| Formula | Symmetry | Case | Functional | Result |
|---|---|---|---|---|
| TaNbMoMn | F-43m | (110) surface, 4.4 Å film | hybrid DFT (HSE06) | calculated electronic band gap 0.00 eV |
| Ta4NbMo2 | Cmmm, orthorhombic | - | hybrid DFT (HSE06) | heat of formation -0.01 eV/atom |